- Ta<sub>2</sub>P<sub>3</sub> in P-6m2, on the lattice of Mo2P3: DFT-PBEsol (remark: doubtful) resistivity times mean free path, ρλ (along c) 20.28 10⁻¹⁶ Ω m²
- FeCr<sub>2</sub>S<sub>4</sub> in C2/m, at 6 GPa: r2SCAN-L density of states within about 0.2 eV of the Fermi level 0.651 states/eV per atom